hexagonal tin ditelluride in P6_3mc was studied in DFT-HSE06, where its mean density of states in a window of roughly ±0.4 eV centred on EF equals 0.312 states/eV per atom.